AgHfPO5 (C2/c) by hybrid DFT (HSE06) -> formation energy from the elements -2.54 eV/atom
Ru4Ti (I4/m, No. 87) by mBEEF (remark: doubtful: it includes the strain energy of another functional's geometry) -> formation energy from the elements -0.14 eV/atom